First-principles data

Cs3HgCl5 (Pnma), (011) surface, ending in Cl over Cl and Cs, from the bulk band edges
functional: HSE
conduction band minimum below the vacuum level: 3.14 eV

Ta0.267Ti0.733C (Fm-3m), random mixed crystal
functional: r²SCAN
cell volume per atom: 10.4 Å³/atom

orthorhombic BeSiAsP (I212121), (0 0 1) surface plane, top layer a half layer of As, then BeSi, from the bulk band edges
functional: r²SCAN
E_vac − E_VBM: 5.77 eV

As2S3O12 (P21/c), (10-2) surface, ending in O over half a plane of O and O, from the bulk band edges
functional: r2SCAN+rVV10
conduction band minimum below the vacuum level: 3.55 eV